{"formula": "SnCl₄ on clean monoclinic ZrO₂(-111)", "case": "non-dissociative adsorption, θ = 0.75 nm⁻²", "xc": "r2SCAN+rVV10", "remark": "not checked against measurements", "adsorption energy (negative if bound) [eV]": -2.76}
{"formula": "amorphous indium gallium zinc oxide with an atomic ratio of In:Ga:Zn = 1:4:1", "case": "Ga atom (bonded to 5 O; 3.34 Å from the defect) at an O vacancy holding one H (charge -1; as H on metal; the missing O was bonded to 1 In and 2 Ga; nearest metals In at 1.8 Å, Ga at 1.8 Å, Ga at 2.4 Å, Ga at 3.2 Å and Ga at 3.3 Å)", "xc": "r²SCAN", "remark": "such values missed their lab check; a learned potential made the glass; metals trap two of the electrons, and in HSE06 such forms are almost never as stable as charge +1; the sign means little, as η is near 1", "⁷¹Ga NMR quadrupolar coupling parameter C_Q [MHz]": -4.4, "asymmetry parameter η of the electric field gradient tensor": 0.95}
{"formula": "pristine (100) face of TiN", "case": "ordered monolayer of the phosphonic acid C7H9O3P (R-PO(OH)2 → RPO3H* + ½ H2, R = benzyl), Γ = 4.48 molecules nm⁻², 2/cell", "xc": "rev-vdW-DF2", "remark": "not checked against measurements", "SAM formation energy per molecule vs the unfunctionalized surface and gas-phase precursor (negative if exothermic) [eV]": -3.36, "ΔE_rxn per unit area (vs uncoated surface + gas, negative if exothermic) [eV/nm²]": -15.1, "work function of the bare surface [eV]": 3.19}
{"formula": "perovskite BaZrO₃ supercell of 8 formula units with 2 Zr replaced by Nb and 1 Ba removed", "case": "zero-stress geometry in R-3m, lowest-energy atomic arrangement found, axes chosen so that apc ≤ bpc ≤ cpc", "xc": "r2SCAN+rVV10", "remark": "not checked against measurements", "unit-cell edge length a [Å]": 4.150, "cell parameter along the b axis [Å]": 4.150, "lattice parameter c [Å]": 4.150, "formula-unit volume [Å3]": 71.46, "average M–X–M angle between connected octahedra [°]": 174.9, "largest departure of a unit-cell angle from 90° [°]": 0.2}
{"formula": "uncovered (0001) face of ruthenium", "case": "C atom (bonded to H and 2 C, and to Ru of the surface; C-C 1.44 to 1.48 Å, C-surface Ru 2.17 Å; one of 2 alike) of intact adsorbed Mo(C6H6)2, adsorbed at an areal density of 0.99/nm²", "xc": "RPBE ΔSCF on r2SCAN+rVV10 geometries", "remark": "not checked against measurements; partly dissociated, with a bond stretched by over 18%; at best metastable, as a reacted form is lower", "core-level C 1s binding-energy shift (relative to C bonded to H, 2 C and Mo in gaseous Mo(C6H6)2, after adding the adsorbate-free surface's work function) [eV]": -1.17}
{"formula": "low-cristobalite SiO₂(101) carrying 4.9 single silanol (≡Si–OH) sites per nm²", "case": "etch step (*O)3SiF + HF(g) + H2O(g) → (*O)2SiF2 + *OH + H2O(g) (HF breaking the Si-O back bond, with H2O as the proton's relay; biaxially strained by -4%), simulation cell of 1.50 nm²", "xc": "RPBE//r2SCAN+rVV10", "remark": "not checked against measurements", "ΔE_ads of the co-adsorbed reactant pair (negative if favorable) [eV]": -0.67, "energy of the separated products relative to the separated reactants [eV]": 0.62, "rxn energy (sep. reactants → sep. products, best site found) [eV]": -0.11, "final-state energy relative to the separated reactants (products still adsorbed) [eV]": 0.61}
{"formula": "Ni", "sg": "Fm-3m, cubic", "case": "sheared along [1-10] on (111), cell otherwise free to relax", "xc": "r²SCAN", "remark": "not checked against measurements", "engineering shear strain γ at the ideal shear strength [%]": 14}
{"formula": "unpassivated Cu(100) surface", "case": "reaction H2O → OH* + H* (dissociative adsorption), A = 1.01 nm² per surface cell", "xc": "RPBE//r2SCAN+rVV10", "remark": "r2SCAN+rVV10 missed its lab check on barriers", "activation energy from the adsorbed state [eV]": 1.11, "saddle-point energy relative to the separated reactants [eV]": 1.11, "reverse barrier height Eb,rev [eV]": 0.88}
{"formula": "dissociation of CH₃CHCHC* into CH₂CHCHC* and H* on the Si-terminated HfSi(210) surface (lattice parameters b < c < a)", "xc": "harmonic transition-state theory on RPBE//rev-vdW-DF2", "log10 of the forward rate coefficient in s⁻¹ at 200 °C": 1.5, "log10 of the forward rate coefficient in s⁻¹ at 300 °C": 3.4, "log10 of the forward rate coefficient in s⁻¹ at 400 °C": 4.7, "lg(k_rev/s⁻¹) at 300 °C, site-normalised, unit coverages": 7.9}
{"formula": "NbAl₃", "sg": "I4/mmm, tetragonal", "case": "D0₂₂, strain along the (110) normal only, in-plane cell frozen", "xc": "r²SCAN", "σ_true (tension, ε = 1.2%) [GPa]": 3.80, "σ_true (tension, ε = 3%) [GPa]": 8.76, "σ_true (tension, ε = 6%) [GPa]": 15.4, "σ_true (tension, ε = 9%) [GPa]": 20.3, "σ_true (tension, ε = 12%) [GPa]": 23.8, "σ_true (tension, ε = 15%) [GPa]": 26.2}
{"formula": "Pca2_1 Hf₀.₅Zr₀.₅O₂ (101) slab in vacuum (8 cation layers)", "case": "[001] polar axis, Hf and Zr on alternating atomic planes, HCl adsorbed on both surfaces at 1 per 37 Å² each", "xc": "r2SCAN on r2SCAN+rVV10 geometries", "remark": "not checked against measurements; includes the effect of the field from its faces' net charge; the bare film is only metastable; it may have no barrier to the lower form; only metastable", "[E(slab + n HCl) − E(bare slab) − n E(HCl)]/n [eV]": -2.690}
{"formula": "amorphous indium gallium zinc oxide with an atomic ratio of In:Ga:Zn = 1:2:1", "case": "O atom (bonded to 2 Ga and 1 Zn at 1.85 to 1.95 Å), melt-quench model no. 5, without defects", "xc": "HSE06 on r2SCAN geometries", "remark": "such values missed their lab check; a learned potential made the glass", "¹⁷O quadrupolar coupling constant C_Q [MHz]": 5.51}